Relaxed structures from a DFT study of the reaction O-H* + SiH2Me2 → O-SiHMe2* + H2 (first ligand exchange) on α-cristobalite SiO2(101) with 4.9 single silanols per nm²

They can include metastable forms, forms that only their symmetry keeps from distorting, and reference structures, such as a clean host or a free molecule. Many lattices were held, and may come from another functional. Learned potentials proposed many of the starting structures, and made any amorphous part.

A slab (2 C, 24 H, 64 O and 33 Si atoms), relaxed in r2SCAN+rVV10 with the first 40 atoms held:
123
Lattice="12.8567 0 0 -2.0524 12.6918 0 0 0 25" pbc="T T F"
H 7.08 2.814 6
H 3.353 5.987 6
H -0.375 9.16 6
H 8.755 12.333 6
H 1.73 0.184 6.474
H 10.859 3.357 6.474
H 7.132 6.53 6.474
H 3.405 9.703 6.474
O 5.86 1.102 7.332
O 2.133 4.275 7.332
O 11.262 7.448 7.332
O 7.535 10.621 7.332
Si 6.589 2.542 7.355
Si 2.862 5.715 7.355
Si -0.866 8.888 7.355
Si 8.264 12.061 7.355
Si 2.254 0.295 7.843
O 9.267 0.518 7.774
Si 11.383 3.467 7.843
O 5.539 3.691 7.774
Si 7.656 6.64 7.843
O 1.812 6.864 7.774
Si 3.929 9.813 7.843
O 10.941 10.037 7.774
O 0 2.816 7.898
O 9.129 5.989 7.898
O 5.402 9.162 7.898
O 1.675 12.335 7.898
Si 5.232 0.017 8.345
O 2.383 1.84 8.29
Si 1.505 3.19 8.345
O 11.512 5.013 8.29
Si 10.634 6.363 8.345
O 7.785 8.186 8.29
Si 6.907 9.536 8.345
O 4.058 11.358 8.29
O 7.806 2.577 8.414
O 4.078 5.75 8.414
O 0.351 8.923 8.414
O 9.481 12.096 8.414
Si 10.776 11.238 8.85
Si 9.108 1.721 8.853
O 10.409 2.677 8.864
Si 5.378 4.892 8.856
O 6.682 5.847 8.866
Si 1.65 8.066 8.856
O 2.954 9.019 8.867
O -0.772 12.188 8.868
O 5.263 0.625 9.839
O 1.537 3.828 9.825
O 10.669 7.008 9.821
O 6.923 10.174 9.825
O 10.533 10.667 10.341
O 8.927 1.159 10.355
O 5.183 4.328 10.358
O 1.442 7.516 10.363
O 0.109 2.12 11.218
O 9.192 5.328 11.198
Si 9.984 6.741 11.25
O 5.467 8.503 11.236
Si 4.609 0.377 11.29
Si 0.87 3.551 11.262
Si 6.252 9.923 11.268
O 1.741 11.665 11.268
O 3.595 1.597 11.605
O -0.171 4.74 11.597
O 8.964 7.944 11.584
O 5.24 11.13 11.613
Si 9.397 1.374 11.892
Si 5.651 4.531 11.898
Si 1.904 7.691 11.907
Si 11.03 10.841 11.87
O -0.358 10.195 12.041
O 10.87 0.763 12.14
O 7.129 3.931 12.137
O 3.384 7.093 12.124
O 9.515 2.94 12.278
O 5.756 6.095 12.294
O -1.686 12.397 12.287
O 5.756 0.382 12.427
Si 12.424 1.108 12.373
O 2.025 3.575 12.394
Si 8.675 4.314 12.362
O 11.138 6.737 12.385
Si 4.926 7.478 12.378
O 1.994 9.243 12.359
O 7.418 9.927 12.389
Si 1.164 10.63 12.373
Si -0.404 5.863 12.743
Si 8.727 9.052 12.743
O 8.34 0.6 12.827
Si 3.35 2.715 12.752
O 4.609 3.728 12.841
O 0.865 6.863 12.835
O 9.999 10.051 12.839
Si 5.055 12.245 12.785
O -0.189 1.818 13.823
O 8.9 5.05 13.805
O 5.105 8.189 13.835
O 1.316 11.416 13.79
H 0.718 1.77 14.162
O 3.004 1.979 14.164
H 9.801 4.996 14.158
O -0.75 5.128 14.156
H 8.644 7.367 14.21
H 6.008 8.219 14.184
O 8.397 8.3 14.151
O 4.944 11.543 14.236
H 3.387 1.102 14.296
H -0.437 4.22 14.264
H -1.021 8.638 14.328
H 4.742 10.601 14.258
H 1.238 10.916 14.618
H -1.339 11.713 14.94
C -1.106 8.438 15.4
H -0.54 7.53 15.625
H 10.695 8.249 15.614
C -1.417 11.465 16.003
H 0.958 10.097 16.082
H 10.377 11.364 16.24
Si -0.499 9.889 16.394
H -1.023 12.309 16.576
H -0.545 9.601 17.85

A slab (2 C, 24 H, 64 O and 33 Si atoms), relaxed in r2SCAN+rVV10 with the first 40 atoms held:
123
Lattice="12.8567 0 0 -2.0524 12.6918 0 0 0 25" pbc="T T F"
H 7.08 2.814 6
H 3.353 5.987 6
H -0.375 9.16 6
H 8.755 12.333 6
H 1.73 0.184 6.474
H 10.859 3.357 6.474
H 7.132 6.53 6.474
H 3.405 9.703 6.474
O 5.86 1.102 7.332
O 2.133 4.275 7.332
O 11.262 7.448 7.332
O 7.535 10.621 7.332
Si 6.589 2.542 7.355
Si 2.862 5.715 7.355
Si -0.866 8.888 7.355
Si 8.264 12.061 7.355
Si 2.254 0.295 7.843
O 9.267 0.518 7.774
Si 11.383 3.467 7.843
O 5.539 3.691 7.774
Si 7.656 6.64 7.843
O 1.812 6.864 7.774
Si 3.929 9.813 7.843
O 10.941 10.037 7.774
O 0 2.816 7.898
O 9.129 5.989 7.898
O 5.402 9.162 7.898
O 1.675 12.335 7.898
Si 5.232 0.017 8.345
O 2.383 1.84 8.29
Si 1.505 3.19 8.345
O 11.512 5.013 8.29
Si 10.634 6.363 8.345
O 7.785 8.186 8.29
Si 6.907 9.536 8.345
O 4.058 11.358 8.29
O 7.806 2.577 8.414
O 4.078 5.75 8.414
O 0.351 8.923 8.414
O 9.481 12.096 8.414
Si 10.775 11.238 8.848
Si 9.107 1.721 8.851
O 10.41 2.676 8.865
Si 5.38 4.893 8.851
O 6.681 5.849 8.865
Si 1.65 8.065 8.854
O 2.953 9.02 8.867
O -0.772 12.186 8.869
O 5.248 0.611 9.848
O 1.543 3.828 9.826
O 10.679 7.013 9.818
O 6.921 10.18 9.825
O 5.2 4.313 10.349
O 10.518 10.664 10.335
O 8.923 1.154 10.351
O 1.449 7.492 10.352
O 0.147 2.098 11.214
O 9.234 5.321 11.199
O 5.481 8.514 11.241
Si 4.626 0.377 11.319
Si 0.887 3.539 11.266
Si 10.012 6.74 11.254
Si 6.271 9.93 11.278
O 1.775 11.66 11.347
O 3.618 1.6 11.648
O -0.167 4.713 11.613
O 8.982 7.933 11.596
O 5.263 11.134 11.647
Si 9.428 1.364 11.877
Si 5.697 4.532 11.876
Si 1.935 7.661 11.888
Si 11.05 10.82 11.852
O -0.341 10.16 11.969
O 10.899 0.735 12.089
O 7.169 3.918 12.113
O 3.417 7.06 12.092
O 5.813 6.098 12.248
O 9.561 2.928 12.262
O 2.023 9.214 12.331
O -1.653 12.372 12.283
O 5.793 0.403 12.437
Si 12.447 1.08 12.354
O 2.043 3.573 12.399
Si 8.715 4.299 12.354
O 11.174 6.746 12.381
Si 4.954 7.462 12.361
O 7.448 9.923 12.387
Si 1.164 10.583 12.391
Si -0.381 5.855 12.744
O 8.383 0.603 12.836
Si 3.386 2.75 12.765
O 4.651 3.754 12.833
O 0.909 6.827 12.825
Si 8.753 9.045 12.753
O 10.034 10.037 12.843
Si 5.089 12.264 12.806
O -0.203 1.788 13.81
O 8.933 5.019 13.804
O 5.112 8.129 13.837
O 1.213 11.218 13.872
H 0.679 1.696 14.196
O 3.062 2.088 14.219
H 9.834 4.969 14.157
O -0.746 5.148 14.167
H 8.685 7.382 14.247
H 6.014 8.221 14.174
O 8.428 8.31 14.166
H -0.399 4.26 14.315
O 4.988 11.611 14.278
H 4.588 10.741 14.378
H 3.693 1.442 14.552
H -0.76 8.902 14.623
H 0.847 8.361 15.135
H -1.617 11.892 15.068
C 0.033 9.053 15.364
Si 0.598 10.821 15.366
H 1.596 0.326 15.803
C -0.792 11.977 15.782
H 4.004 9.033 15.945
H -0.375 8.782 16.342
H 1.712 11.032 16.324
H 3.772 9.608 16.36
H -1.189 11.743 16.774

A slab (2 C, 24 H, 64 O and 33 Si atoms), relaxed in r2SCAN+rVV10 with the first 40 atoms held:
123
Lattice="12.8567 0 0 -2.0524 12.6918 0 0 0 25" pbc="T T F"
H 7.08 2.814 6
H 3.353 5.987 6
H -0.375 9.16 6
H 8.755 12.333 6
H 1.73 0.184 6.474
H 10.859 3.357 6.474
H 7.132 6.53 6.474
H 3.405 9.703 6.474
O 5.86 1.102 7.332
O 2.133 4.275 7.332
O 11.262 7.448 7.332
O 7.535 10.621 7.332
Si 6.589 2.542 7.355
Si 2.862 5.715 7.355
Si -0.866 8.888 7.355
Si 8.264 12.061 7.355
Si 2.254 0.295 7.843
O 9.267 0.518 7.774
Si 11.383 3.467 7.843
O 5.539 3.691 7.774
Si 7.656 6.64 7.843
O 1.812 6.864 7.774
Si 3.929 9.813 7.843
O 10.941 10.037 7.774
O 0 2.816 7.898
O 9.129 5.989 7.898
O 5.402 9.162 7.898
O 1.675 12.335 7.898
Si 5.232 0.017 8.345
O 2.383 1.84 8.29
Si 1.505 3.19 8.345
O 11.512 5.013 8.29
Si 10.634 6.363 8.345
O 7.785 8.186 8.29
Si 6.907 9.536 8.345
O 4.058 11.358 8.29
O 7.806 2.577 8.414
O 4.078 5.75 8.414
O 0.351 8.923 8.414
O 9.481 12.096 8.414
Si 9.104 1.719 8.854
O 10.408 2.673 8.865
Si 5.379 4.892 8.854
O 6.681 5.848 8.865
Si 1.651 8.065 8.853
O 2.954 9.021 8.866
Si 10.78 11.239 8.853
O -0.773 12.193 8.866
O 5.252 0.66 9.824
O 1.525 3.828 9.826
O 10.657 7.004 9.824
O 6.928 10.176 9.824
O 8.9 1.15 10.353
O 5.184 4.323 10.354
O 1.454 7.491 10.351
O 10.585 10.667 10.353
O 0.048 2.172 11.233
O 9.189 5.339 11.231
O 5.46 8.511 11.229
O 1.73 11.687 11.223
Si 4.571 0.413 11.261
Si 0.844 3.585 11.263
Si 9.977 6.755 11.261
Si 6.246 9.929 11.261
O 3.552 1.621 11.592
O -0.171 4.798 11.588
O 8.959 7.966 11.588
O 5.227 11.137 11.589
Si 9.367 1.357 11.892
Si 5.646 4.532 11.894
Si 1.919 7.7 11.89
Si 11.045 10.882 11.892
O 10.839 0.746 12.129
O 7.12 3.929 12.146
O 3.393 7.098 12.139
O -0.337 10.279 12.146
O 9.488 2.921 12.278
O 5.764 6.097 12.277
O 2.032 9.267 12.267
O -1.695 12.449 12.269
O 5.726 0.428 12.393
Si 12.382 1.137 12.374
O 1.999 3.6 12.397
Si 8.668 4.308 12.379
O 11.131 6.776 12.395
Si 4.939 7.481 12.376
O 7.402 9.946 12.394
Si 1.215 10.654 12.369
Si 3.322 2.737 12.748
Si -0.403 5.911 12.747
Si 8.727 9.082 12.742
Si 4.995 12.254 12.745
O 8.315 0.564 12.834
O 4.59 3.741 12.831
O 0.866 6.911 12.832
O 9.99 10.091 12.833
O -0.262 1.841 13.83
O 8.9 5.016 13.831
O 5.164 8.186 13.83
O 1.449 11.351 13.824
H 0.602 1.703 14.243
O 2.986 2.011 14.165
H 9.802 4.965 14.18
O -0.746 5.172 14.157
H 6.063 8.129 14.184
O 8.388 8.346 14.156
H 2.338 11.269 14.199
O 4.649 11.522 14.157
H 3.376 1.145 14.33
H -0.394 4.283 14.289
H 8.721 7.447 14.276
H 5.009 10.639 14.303
H -0.572 8.827 14.409
H -0.894 11.939 14.813
H 10.811 8.546 15.339
C -0.963 8.686 15.42
H 10.441 11.64 15.669
H -0.529 7.769 15.828
C -1.332 11.731 15.793
H -1.138 12.59 16.443
Si -0.595 10.165 16.503
H 0.875 10.33 16.663
H -1.157 9.929 17.861

A slab (2 C, 24 H, 64 O and 33 Si atoms), relaxed in r2SCAN+rVV10 with the first 40 atoms held:
123
Lattice="12.8567 0 0 -2.0524 12.6918 0 0 0 25" pbc="T T F"
H 7.08 2.814 6
H 3.353 5.987 6
H -0.375 9.16 6
H 8.755 12.333 6
H 1.73 0.184 6.474
H 10.859 3.357 6.474
H 7.132 6.53 6.474
H 3.405 9.703 6.474
O 5.86 1.102 7.332
O 2.133 4.275 7.332
O 11.262 7.448 7.332
O 7.535 10.621 7.332
Si 6.589 2.542 7.355
Si 2.862 5.715 7.355
Si -0.866 8.888 7.355
Si 8.264 12.061 7.355
Si 2.254 0.295 7.843
O 9.267 0.518 7.774
Si 11.383 3.467 7.843
O 5.539 3.691 7.774
Si 7.656 6.64 7.843
O 1.812 6.864 7.774
Si 3.929 9.813 7.843
O 10.941 10.037 7.774
O 0 2.816 7.898
O 9.129 5.989 7.898
O 5.402 9.162 7.898
O 1.675 12.335 7.898
Si 5.232 0.017 8.345
O 2.383 1.84 8.29
Si 1.505 3.19 8.345
O 11.512 5.013 8.29
Si 10.634 6.363 8.345
O 7.785 8.186 8.29
Si 6.907 9.536 8.345
O 4.058 11.358 8.29
O 7.806 2.577 8.414
O 4.078 5.75 8.414
O 0.351 8.923 8.414
O 9.481 12.096 8.414
Si 9.106 1.721 8.85
O 10.409 2.675 8.865
Si 5.378 4.891 8.853
O 6.68 5.848 8.865
Si 1.651 8.065 8.853
O 2.954 9.02 8.866
Si 10.781 11.238 8.853
O -0.774 12.195 8.866
O 5.254 0.661 9.822
O 1.528 3.832 9.824
O 10.658 7.01 9.821
O 6.898 10.171 9.831
O 5.188 4.298 10.344
O 1.451 7.487 10.349
O 8.919 1.153 10.351
O 10.591 10.662 10.352
O 0.085 2.164 11.247
O 9.181 5.352 11.219
O 1.746 11.681 11.23
Si 4.575 0.411 11.259
Si 0.858 3.588 11.265
Si 9.975 6.764 11.257
O 5.45 8.535 11.292
Si 6.245 9.946 11.289
O 3.549 1.617 11.585
O -0.167 4.791 11.594
O 8.957 7.969 11.595
O 5.253 11.171 11.645
Si 9.401 1.385 11.88
Si 5.66 4.517 11.879
Si 1.929 7.69 11.885
Si 11.07 10.865 11.887
O 10.866 0.764 12.131
O 7.135 3.911 12.135
O 3.393 7.062 12.122
O -0.312 10.262 12.13
O 5.778 6.086 12.232
O 9.531 2.95 12.253
O 2.058 9.256 12.26
O -1.676 12.431 12.269
O 5.726 0.44 12.393
Si 12.414 1.123 12.38
O 2.017 3.616 12.395
Si 8.676 4.315 12.366
O 11.131 6.774 12.389
Si 4.933 7.455 12.396
O 7.428 9.96 12.392
Si 1.235 10.639 12.371
Si 3.333 2.738 12.738
Si -0.401 5.914 12.741
Si 8.742 9.09 12.749
O 8.336 0.629 12.834
O 4.61 3.727 12.827
O 0.867 6.913 12.831
O 10.028 10.068 12.832
Si 5.018 12.316 12.771
O 8.901 5.011 13.825
O 1.466 11.329 13.831
O -0.212 1.797 13.851
O 5.112 8.064 13.888
H 0.705 1.78 14.164
O 2.977 2.008 14.152
H 9.807 4.968 14.165
O -0.756 5.19 14.158
H 6.016 8.155 14.215
O 8.413 8.371 14.174
H 2.357 11.243 14.199
O 4.677 11.69 14.229
H 3.365 1.139 14.309
H -0.362 4.326 14.325
H 8.725 7.466 14.294
H 8.335 11.758 14.272
H 5.376 11.269 14.747
H 8.817 1.359 15.49
Si 8.033 11.936 15.712
H 10.538 1.663 15.761
H 6.813 11.102 15.983
C 9.693 1.034 16.057
H 9.657 10.24 16.487
H 10.353 11.864 16.536
C 9.447 11.284 16.735
H 9.494 1.205 17.119
H 9.236 11.346 17.806

A slab (2 C, 24 H, 64 O and 33 Si atoms), relaxed in r2SCAN+rVV10 with the first 40 atoms held:
123
Lattice="12.8567 0 0 -2.0524 12.6918 0 0 0 25" pbc="T T F"
H 7.08 2.814 6
H 3.353 5.987 6
H -0.375 9.16 6
H 8.755 12.333 6
H 1.73 0.184 6.474
H 10.859 3.357 6.474
H 7.132 6.53 6.474
H 3.405 9.703 6.474
O 5.86 1.102 7.332
O 2.133 4.275 7.332
O 11.262 7.448 7.332
O 7.535 10.621 7.332
Si 6.589 2.542 7.355
Si 2.862 5.715 7.355
Si -0.866 8.888 7.355
Si 8.264 12.061 7.355
Si 2.254 0.295 7.843
O 9.267 0.518 7.774
Si 11.383 3.467 7.843
O 5.539 3.691 7.774
Si 7.656 6.64 7.843
O 1.812 6.864 7.774
Si 3.929 9.813 7.843
O 10.941 10.037 7.774
O 0 2.816 7.898
O 9.129 5.989 7.898
O 5.402 9.162 7.898
O 1.675 12.335 7.898
Si 5.232 0.017 8.345
O 2.383 1.84 8.29
Si 1.505 3.19 8.345
O 11.512 5.013 8.29
Si 10.634 6.363 8.345
O 7.785 8.186 8.29
Si 6.907 9.536 8.345
O 4.058 11.358 8.29
O 7.806 2.577 8.414
O 4.078 5.75 8.414
O 0.351 8.923 8.414
O 9.481 12.096 8.414
Si 9.106 1.72 8.852
O 10.409 2.676 8.865
Si 5.378 4.89 8.851
O 6.679 5.848 8.866
Si 1.651 8.065 8.854
O 2.954 9.021 8.866
Si 10.781 11.238 8.855
O -0.773 12.194 8.865
O 5.247 0.661 9.821
O 1.528 3.835 9.822
O 10.655 7.011 9.821
O 6.905 10.176 9.829
O 5.183 4.292 10.339
O 8.919 1.152 10.353
O 1.457 7.49 10.352
O 10.591 10.667 10.356
O 0.062 2.174 11.229
O 9.165 5.364 11.221
O 1.736 11.69 11.242
Si 4.565 0.421 11.258
Si 0.845 3.593 11.258
Si 9.966 6.773 11.255
O 5.44 8.543 11.271
Si 6.236 9.956 11.28
O 3.54 1.629 11.578
O -0.177 4.802 11.579
O 8.957 7.99 11.58
O 5.239 11.179 11.625
Si 9.389 1.384 11.886
Si 5.65 4.519 11.874
Si 1.919 7.697 11.892
Si 11.056 10.881 11.895
O 10.855 0.768 12.149
O 7.122 3.916 12.138
O 3.386 7.08 12.148
O 9.514 2.954 12.247
O 5.768 6.092 12.21
O -0.329 10.277 12.153
O 2.039 9.263 12.27
O -1.685 12.448 12.269
O 5.723 0.464 12.385
Si 12.404 1.142 12.378
O 1.999 3.616 12.393
Si 8.664 4.321 12.366
O 11.12 6.781 12.389
Si 4.934 7.464 12.379
O 7.406 9.969 12.4
Si 1.221 10.65 12.385
Si 3.32 2.746 12.735
Si -0.413 5.915 12.736
Si 8.727 9.098 12.743
O 8.329 0.618 12.837
O 4.594 3.741 12.824
O 0.855 6.915 12.832
O 9.998 10.095 12.837
Si 5.002 12.317 12.76
O -0.215 1.84 13.833
O 8.888 5.018 13.825
O 1.463 11.336 13.844
O 5.159 8.076 13.867
O 2.973 2.013 14.148
O -0.767 5.178 14.146
H 6.081 8.19 14.142
H 0.693 1.796 14.169
H 9.793 4.974 14.168
O 8.38 8.357 14.152
H 2.364 11.26 14.194
O 4.629 11.666 14.198
H 3.36 1.143 14.305
H -0.399 4.298 14.294
H 8.719 7.463 14.281
H 5.242 11.067 14.646
H 3.281 9.175 15.598
H 6.137 10.056 15.803
H 5.522 7.074 16.292
C 3.523 9.66 16.548
H 3.247 10.716 16.483
Si 5.339 9.461 16.926
C 5.841 7.68 17.144
H 6.925 7.583 17.25
H 2.91 9.203 17.329
H 5.38 7.263 18.044
H 5.703 10.248 18.133

A slab (2 C, 24 H, 64 O and 33 Si atoms), relaxed in r2SCAN+rVV10 with the first 40 atoms held:
123
Lattice="12.8567 0 0 -2.0524 12.6918 0 0 0 25" pbc="T T F"
H 7.08 2.814 6
H 3.353 5.987 6
H -0.375 9.16 6
H 8.755 12.333 6
H 1.73 0.184 6.474
H 10.859 3.357 6.474
H 7.132 6.53 6.474
H 3.405 9.703 6.474
O 5.86 1.102 7.332
O 2.133 4.275 7.332
O 11.262 7.448 7.332
O 7.535 10.621 7.332
Si 6.589 2.542 7.355
Si 2.862 5.715 7.355
Si -0.866 8.888 7.355
Si 8.264 12.061 7.355
Si 2.254 0.294 7.843
O 9.266 0.518 7.774
Si 11.383 3.467 7.843
O 5.539 3.691 7.774
Si 7.656 6.64 7.843
O 1.812 6.864 7.774
Si 3.929 9.813 7.843
O 10.942 10.037 7.774
O 0 2.816 7.898
O 9.129 5.989 7.898
O 5.402 9.162 7.898
O 1.675 12.335 7.898
Si 5.232 0.017 8.345
O 2.383 1.84 8.29
Si 1.505 3.19 8.345
O 11.512 5.013 8.29
Si 10.634 6.363 8.345
O 7.785 8.186 8.29
Si 6.907 9.536 8.345
O 4.058 11.358 8.29
O 7.806 2.577 8.414
O 4.078 5.75 8.414
O 0.351 8.923 8.414
O 9.48 12.096 8.414
Si 9.108 1.72 8.854
O 10.409 2.676 8.865
Si 5.378 4.893 8.856
O 6.681 5.848 8.866
Si 1.651 8.068 8.853
O 2.956 9.02 8.868
Si 10.775 11.238 8.851
O -0.772 12.187 8.869
O 5.261 0.624 9.841
O 1.537 3.831 9.824
O 10.669 7.005 9.823
O 6.922 10.174 9.826
O 10.527 10.666 10.34
O 8.93 1.152 10.354
O 5.185 4.327 10.358
O 1.451 7.516 10.36
O 0.119 2.113 11.217
O 9.193 5.328 11.204
O 5.468 8.506 11.241
Si 4.613 0.381 11.297
Si 0.871 3.549 11.26
Si 9.985 6.741 11.254
Si 6.257 9.925 11.271
O 1.744 11.67 11.285
O 3.601 1.603 11.612
O -0.178 4.731 11.598
O 8.967 7.945 11.591
O 5.243 11.13 11.618
Si 9.405 1.367 11.89
Si 5.657 4.532 11.897
Si 1.911 7.691 11.902
Si 11.036 10.836 11.865
O -0.351 10.187 12.008
O 10.88 0.759 12.137
O 7.132 3.926 12.137
O 3.39 7.094 12.138
O 9.521 2.935 12.27
O 5.764 6.096 12.289
O -1.674 12.391 12.281
O 5.766 0.39 12.427
Si 12.434 1.1 12.372
O 2.028 3.585 12.39
Si 8.679 4.307 12.363
O 11.14 6.735 12.389
Si 4.935 7.478 12.383
O 1.996 9.239 12.369
O 7.424 9.929 12.39
Si 1.16 10.626 12.377
Si -0.402 5.859 12.739
Si 8.735 9.056 12.75
O 8.351 0.595 12.831
Si 3.352 2.725 12.753
O 4.611 3.737 12.844
O 0.87 6.855 12.82
O 10.011 10.049 12.84
Si 5.06 12.247 12.789
O -0.177 1.812 13.821
O 8.91 5.028 13.811
O 5.119 8.179 13.844
O 1.282 11.385 13.81
H 0.736 1.774 14.148
O 2.994 2.003 14.169
H 9.81 4.963 14.162
O -0.735 5.138 14.164
H 6.025 8.215 14.185
O 8.396 8.315 14.159
O 4.936 11.549 14.24
H 3.395 1.139 14.332
H -0.416 4.234 14.278
H 8.695 7.402 14.259
H -0.53 8.614 14.308
H 4.752 10.603 14.266
H 1.358 10.841 14.61
H 2.285 7.031 15
C -0.689 8.59 15.39
H 11.609 7.677 15.618
H -1.322 9.443 15.652
C 1.984 7.11 16.047
H 1.698 9.832 15.952
H 1.438 6.198 16.304
Si 0.917 8.608 16.34
H 2.89 7.15 16.656
H 0.64 8.768 17.792

A slab (2 C, 22 H, 64 O and 33 Si atoms), relaxed in r2SCAN+rVV10 with the first 40 atoms held:
121
Lattice="12.8567 0 0 -2.0524 12.6918 0 0 0 25" pbc="T T F"
H 7.08 2.814 6
H 3.353 5.987 6
H -0.375 9.16 6
H 8.755 12.333 6
H 1.73 0.184 6.474
H 10.859 3.357 6.474
H 7.132 6.53 6.474
H 3.405 9.703 6.474
O 5.86 1.102 7.332
O 2.133 4.275 7.332
O 11.262 7.448 7.332
O 7.535 10.621 7.332
Si 6.589 2.542 7.355
Si 2.862 5.715 7.355
Si -0.866 8.888 7.355
Si 8.264 12.061 7.355
Si 2.254 0.295 7.843
O 9.267 0.518 7.774
Si 11.383 3.467 7.843
O 5.539 3.691 7.774
Si 7.656 6.64 7.843
O 1.812 6.864 7.774
Si 3.929 9.813 7.843
O 10.941 10.037 7.774
O 0 2.816 7.898
O 9.129 5.989 7.898
O 5.402 9.162 7.898
O 1.675 12.335 7.898
Si 5.232 0.017 8.345
O 2.383 1.84 8.29
Si 1.505 3.19 8.345
O 11.512 5.013 8.29
Si 10.634 6.363 8.345
O 7.785 8.186 8.29
Si 6.907 9.536 8.345
O 4.058 11.358 8.29
O 7.806 2.577 8.414
O 4.078 5.75 8.414
O 0.351 8.923 8.414
O 9.481 12.096 8.414
Si 10.775 11.238 8.848
Si 9.107 1.72 8.852
O 10.41 2.675 8.864
Si 5.38 4.894 8.852
O 6.682 5.85 8.865
Si 1.65 8.065 8.852
O 2.954 9.02 8.868
O -0.772 12.186 8.869
O 5.247 0.613 9.848
O 1.543 3.825 9.827
O 10.68 7.013 9.818
O 6.924 10.179 9.824
O 1.448 7.486 10.347
O 10.518 10.665 10.336
O 8.923 1.155 10.353
O 5.197 4.323 10.352
O 0.146 2.097 11.221
O 9.234 5.32 11.2
O 5.48 8.517 11.243
Si 4.625 0.382 11.319
Si 0.885 3.539 11.267
Si 10.011 6.74 11.254
Si 6.273 9.93 11.277
O 1.768 11.668 11.345
O 3.621 1.608 11.648
O -0.168 4.715 11.611
O 8.981 7.931 11.597
O 5.265 11.138 11.638
Si 9.425 1.365 11.88
Si 5.693 4.542 11.88
Si 1.935 7.662 11.882
Si 11.049 10.819 11.854
O -0.341 10.162 11.97
O 10.896 0.737 12.096
O 7.166 3.925 12.116
O 3.416 7.061 12.089
O 9.556 2.929 12.267
O 5.811 6.107 12.261
O 2.027 9.217 12.312
O -1.656 12.371 12.287
O 5.792 0.402 12.438
Si 12.446 1.079 12.361
O 2.041 3.576 12.4
Si 8.712 4.302 12.356
O 11.173 6.746 12.381
Si 4.949 7.469 12.367
O 7.449 9.926 12.387
Si 1.166 10.584 12.385
Si -0.38 5.857 12.743
O 8.381 0.603 12.839
Si 3.385 2.755 12.767
O 4.646 3.763 12.835
O 0.908 6.831 12.821
Si 8.752 9.045 12.753
O 10.035 10.033 12.843
Si 5.088 12.261 12.801
O -0.201 1.782 13.819
O 8.929 5.024 13.805
O 5.094 8.149 13.839
O 1.232 11.206 13.87
H 0.681 1.689 14.203
O 3.061 2.092 14.22
H 9.828 4.971 14.161
O -0.741 5.152 14.168
H 8.678 7.38 14.245
H 5.992 8.226 14.191
O 8.424 8.309 14.167
H -0.393 4.264 14.316
H 4.615 10.702 14.332
O 4.984 11.589 14.267
H 3.694 1.449 14.555
H -0.753 8.889 14.608
H 0.849 8.315 15.099
H -1.548 11.876 15.126
C 0.05 9.02 15.343
Si 0.651 10.776 15.369
H 1.688 0.293 15.847
C -0.713 11.947 15.83
H -0.351 8.743 16.322
H 1.793 10.933 16.305
H -1.099 11.714 16.826
